First-principles data

Crystal  System  Theory  Remark  d_H-Si (new bond, product state) [angstrom]
non-crystalline SiO2 with 4.1 surface OH groups per square nanometer  reaction C4H7O2* + H2 → nPrCOOH + H* at a full inhibitor layer of butanoic acid (bound by nPrCOOH + OH* → C4H7O2* + H2O; 3.4 per nm²), 1.45 nm² periodic slab model  r2SCAN+rVV10  one patch of a glass that a learned potential made; the slab has a lower form  1.46